{"formula": "tetragonal Nb5WMn4", "sg": "P4/mmm, #123", "case": "(110) facet, film thickness 8.7 Å", "xc": "DFT-r2SCAN", "electronic density of states near the Fermi level (within about 0.2 eV) [states/eV per atom]": 0.756, "spin polarisation in the vicinity of the Fermi level [%]": -9.51, "largest local magnetic moment (spin contribution) [Bohr magnetons]": 3.253}
{"formula": "CoPt3", "case": "(111) slab, thickness ~11 Å, Zn replacing the outermost Co atoms", "xc": "DFT-PBEsol", "electronic density of states near the Fermi level (within about 0.2 eV) [states/eV per atom]": 1.284, "spin polarisation in the vicinity of the Fermi level [%]": -30.74, "largest local magnetic moment (spin contribution) [Bohr magnetons]": 2.004}
{"formula": "rhombohedral Pt3Ag", "sg": "R-3m, #166", "case": "(11-20) facet, film thickness 6.9 Å", "xc": "DFT-PBEsol", "electronic density of states near the Fermi level (within about 0.2 eV) [states/eV per atom]": 1.386}
{"formula": "LaIn3Bi2", "sg": "C2/c", "case": "(001) surface, 13.8 Å film", "xc": "DFT-PBEsol", "remark": "doubtful", "electronic density of states near the Fermi level (within about 0.2 eV) [states/eV per atom]": 0.468}
{"formula": "tetragonal ScHf4Rh5", "sg": "P4/mmm, #123", "case": "(110) facet, film thickness 6.9 Å", "xc": "DFT-HSE06", "electronic density of states near the Fermi level (within about 0.2 eV) [states/eV per atom]": 0.458}
{"formula": "monoclinic HfCrS2Te2", "sg": "P2/m, #10", "case": "2D sheet, 1 layer thick", "xc": "DFT (LDA)", "electronic density of states near the Fermi level (within about 0.2 eV) [states/eV per atom]": 0.406, "spin polarisation in the vicinity of the Fermi level [%]": 53.60, "largest local magnetic moment (spin contribution) [Bohr magnetons]": 2.376}
{"formula": "orthorhombic Ir6Zn5Ge", "sg": "Cmmm, #65", "case": "(010) facet, film thickness 12.7 Å", "xc": "r2SCAN+SOC", "electronic density of states near the Fermi level (within about 0.2 eV) [states/eV per atom]": 0.566}
{"formula": "rhombohedral Mg2Ga", "sg": "R32, #155", "case": "(10-10) facet, film thickness 6.2 Å", "xc": "DFT-PBEsol", "electronic density of states near the Fermi level (within about 0.2 eV) [states/eV per atom]": 0.445}
{"formula": "Ta3Ag2", "case": "(110) slab, thickness ~7 Å, Au replacing the outermost Ag atoms", "xc": "DFT-HSE06", "remark": "doubtful", "electronic density of states near the Fermi level (within about 0.2 eV) [states/eV per atom]": 0.513}
{"formula": "trigonal Y3Sb2S", "sg": "P-3m1, #164", "case": "(10-10) facet, film thickness 3.6 Å", "xc": "DFT-r2SCAN", "electronic density of states near the Fermi level (within about 0.2 eV) [states/eV per atom]": 0.836}
{"formula": "tetragonal ScRh2Si2", "sg": "I4/mmm, #139", "case": "(100) facet, film thickness 7.9 Å", "xc": "MGGAC", "electronic density of states near the Fermi level (within about 0.2 eV) [states/eV per atom]": 0.476}
{"formula": "tetragonal BaCuGa3", "sg": "I4mm, #107", "xc": "DFT-PBEsol", "electronic density of states near the Fermi level (within about 0.2 eV) [states/eV per atom]": 0.419, "arithmetic mean of the Voigt and Reuss shear moduli [GPa]": 34.05, "Young's modulus (Voigt–Reuss–Hill average) [GPa]": 86.22, "elastic stiffness coefficient c11 [GPa]": 107.1, "elastic stiffness coefficient c12 [GPa]": 24.19, "elastic stiffness coefficient c13 [GPa]": 50.16}
{"formula": "monoclinic LaRhSi2", "sg": "P2_1/m, #11", "case": "(010) facet, film thickness 8.2 Å", "xc": "HSEsol+SOC", "electronic density of states near the Fermi level (within about 0.2 eV) [states/eV per atom]": 0.407}
{"formula": "W4Ir5Zn", "sg": "P4/mmm", "case": "(110) surface, 7.8 Å film", "xc": "HSEsol", "electronic density of states near the Fermi level (within about 0.2 eV) [states/eV per atom]": 0.581}
{"formula": "tetragonal ordered Ag2Te0.5Se2.5", "sg": "I4/m, #87", "case": "(110) facet, film thickness 6.2 Å", "xc": "DFT-PBEsol", "electronic density of states near the Fermi level (within about 0.2 eV) [states/eV per atom]": 0.595}
{"formula": "monoclinic HfZr2Cr2N5", "sg": "C2/m, #12", "case": "(001) facet, film thickness 9.8 Å", "xc": "DFT-PBEsol", "electronic density of states near the Fermi level (within about 0.2 eV) [states/eV per atom]": 0.451, "spin polarisation in the vicinity of the Fermi level [%]": 14.64}
{"formula": "Ti4Nb2Mo", "sg": "P-1", "case": "(001) surface, 6.0 Å film", "xc": "DFT-HSE06", "electronic density of states near the Fermi level (within about 0.2 eV) [states/eV per atom]": 0.716}
{"formula": "tetragonal CaHf2Ir2", "sg": "I4/mmm, #139", "case": "(100) facet, film thickness 6.6 Å", "xc": "DFT-PBEsol", "electronic density of states near the Fermi level (within about 0.2 eV) [states/eV per atom]": 0.815}
{"formula": "tetragonal Ti3MoCu2", "sg": "P4/mmm, #123", "case": "(110) facet, film thickness 8.9 Å", "xc": "DFT-HSE06", "remark": "doubtful: the k-mesh, or the interpolation on it, may be too coarse", "electronic density of states near the Fermi level (within about 0.2 eV) [states/eV per atom]": 0.718}
{"formula": "Co2Ag2Cu", "case": "(001) film, about 11 Å thick (on the ordered crystal's own axes), with In for the outermost Ag", "xc": "TM", "electronic density of states near the Fermi level (within about 0.2 eV) [states/eV per atom]": 0.842, "spin polarisation in the vicinity of the Fermi level [%]": -55.13, "largest local magnetic moment (spin contribution) [Bohr magnetons]": 1.792}
{"formula": "orthorhombic V3SiC", "sg": "Pnma, #62", "case": "(001) facet, film thickness 22.2 Å", "xc": "vdW-DF3-opt2", "electronic density of states near the Fermi level (within about 0.2 eV) [states/eV per atom]": 0.724}
{"formula": "hexagonal PdNi5", "sg": "P-6m2, #187", "case": "(11-20) facet, film thickness 7.6 Å", "xc": "DFT-HSE06", "electronic density of states near the Fermi level (within about 0.2 eV) [states/eV per atom]": 0.224, "spin polarisation in the vicinity of the Fermi level [%]": -3.63, "largest local magnetic moment (spin contribution) [Bohr magnetons]": 1.089}
{"formula": "FeIr2Pd", "sg": "R3m", "case": "(11-20) surface, 6.7 Å film", "xc": "DFT-HSE06", "electronic density of states near the Fermi level (within about 0.2 eV) [states/eV per atom]": 0.445, "spin polarisation in the vicinity of the Fermi level [%]": 26.00, "largest local magnetic moment (spin contribution) [Bohr magnetons]": 3.422}
{"formula": "tetragonal CaY2Pd", "sg": "P4/mmm, #123", "case": "(110) facet, film thickness 10.0 Å", "xc": "DFT-r2SCAN", "remark": "doubtful", "electronic density of states near the Fermi level (within about 0.2 eV) [states/eV per atom]": 0.902}